Calculated properties

BaCdO2 in P3121 by PBEsol → electron effective mass m* 0.41 mₑ
monoclinic ordered W0.5Mo0.5Te0.5SSe0.5 in Pm, monoclinic by r²SCAN+rVV10 → electron effective mass m* 0.63 mₑ
rhombohedral ScAs3Se2Te4 in R3m, rhombohedral by rVV10 → electron effective mass m* 0.11 mₑ
tetragonal AgCuZnSiSe4 in I-4, tetragonal by HSE06 → electron effective mass m* 0.15 mₑ